Relaxed structures from a DFT study of the aqueous cleavage of the Si-O bond of Si(OH)3-OH by H3PO4; 1 further explicit water

They can include metastable forms and fragments. Learned potentials proposed many of the starting structures.

The reactants' complex (9 H, 9 O, 1 P and 1 Si atoms, singlet), relaxed in B3LYP-D4 in a continuum of water:
20
pbc="F F F"
O 1.204 -1.883 -0.003
Si -0.409 -1.971 -0.099
O -0.867 -0.907 -1.275
O -1.205 -1.475 1.25
O -0.874 -3.505 -0.378
O 0.357 2.56 0.556
P 1.294 1.786 -0.417
O 2.022 0.641 0.192
O 2.209 2.971 -0.92
O 0.478 1.363 -1.7
O -1.353 1.218 1.89
H 1.596 -0.971 0.073
H -1.812 -0.768 -1.447
H -1.182 -2.022 2.05
H -0.436 -4.024 -1.07
H -0.329 1.997 1.083
H -0.032 0.507 -1.605
H 2.925 2.713 -1.527
H -2.253 1.512 1.679
H -1.333 0.257 1.67

The products' complex (9 H, 9 O, 1 P and 1 Si atoms, singlet), relaxed in B3LYP-D4 in a continuum of water:
20
pbc="F F F"
O 2.54 -0.424 -2.175
Si 1.192 -0.184 -1.309
O 0.139 -1.399 -1.616
O 0.594 1.293 -1.614
O -1.464 1.638 0.198
O 0.53 1.338 1.892
P 1.12 -0.117 1.81
O 1.507 -0.355 0.299
O -0.03 -1.139 2.123
O 2.267 -0.288 2.716
O -1.941 -1.081 0.306
H 3.213 0.272 -2.235
H -0.151 -1.559 -2.528
H -0.191 1.576 -1.088
H -2.144 2.323 0.283
H -0.278 1.527 1.32
H -1.921 0.766 0.224
H -0.814 -1.146 1.487
H -2.722 -1.65 0.389
H -1.448 -1.392 -0.481

An intermediate (9 H, 9 O, 1 P and 1 Si atoms, singlet), relaxed in B3LYP-D4 in a continuum of water:
20
pbc="F F F"
O 0.998 -1.603 -0.578
Si -0.437 -1.317 0.262
O -0.637 -1.675 1.878
O -1.618 -0.349 -0.495
O -1.109 -2.805 -0.273
O 2.413 0.544 -0.589
P 1.375 1.316 0.317
O 0.792 2.517 -0.366
O 2.193 1.872 1.557
O 0.344 0.3 0.802
O -1.595 2.108 -0.992
H 1.024 -2.438 -1.068
H -0.344 -0.975 2.48
H -2.275 -0.863 -0.988
H -1.859 -3.127 0.246
H 2.067 -0.39 -0.746
H -0.596 2.362 -0.774
H 2.665 1.198 2.077
H -1.744 2.251 -1.944
H -1.657 1.075 -0.805

An intermediate (9 H, 9 O, 1 P and 1 Si atoms, singlet), relaxed in B3LYP-D4 in a continuum of water:
20
pbc="F F F"
O 1.311 -0.578 -1.486
Si 0.957 -0.626 0.118
O 2.137 -0.345 1.233
O -0.364 -1.506 0.594
O 1.924 -2.495 0.008
O 0.154 0.901 0.284
P -0.528 1.918 -0.676
O -0.158 1.697 -2.097
O -0.059 3.369 -0.246
O -2.058 1.885 -0.353
O -2.875 -0.439 0.356
H 2.161 -2.756 -0.898
H 2.1 0.528 1.652
H -0.258 -2.467 0.633
H 2.742 -2.553 0.53
H -2.016 -0.907 0.502
H 0.902 0.182 -1.957
H -0.326 3.65 0.647
H -2.43 0.97 -0.065
H -3.316 -0.429 1.22

An intermediate (9 H, 9 O, 1 P and 1 Si atoms, singlet), relaxed in B3LYP-D4 in a continuum of water:
20
pbc="F F F"
O 1.482 1.554 -1.449
Si 0.478 0.991 -0.272
O 1.683 2.141 0.909
O 0.971 -0.281 0.686
O -0.734 1.945 0.306
O 0.463 -2.304 -1.079
P -0.831 -1.505 -1.55
O -1.177 -1.825 -2.947
O -2.006 -1.908 -0.58
O -0.517 -0.002 -1.288
O -1.319 -1.489 1.921
H 1.304 1.211 -2.337
H 1.27 2.507 1.711
H 1.705 -0.132 1.3
H -1.622 1.692 0.01
H 0.894 -1.865 -0.309
H -0.466 -1.043 1.737
H -1.821 -1.754 0.403
H 2.102 2.89 0.451
H -1.86 -0.824 2.377
